DFT results

[r²SCAN+rVV10] a-Si3N4 surface bearing 4.3 NH2 groups and 4.3 NH groups per nm², reaction Mo(CO)6 → MoC6O6(NH2)* (in which the surface's Si-N bond parts, with what it took from the surface in brackets) at a full inhibitor layer of HCOOH (bound by HCOOH + NH2* → CHO2* + NH3; 4.3 per nm²), 1.16 nm² supercell (remark: one patch of a glass that a learned potential made; the slab has a lower form): length of the reacting O–Si bond in the transition-state structure = 2.12 Å, length of the reacting C–N bond in the transition-state structure = 1.47 Å, length of the reacting Si–N bond in the transition-state structure = 1.93 Å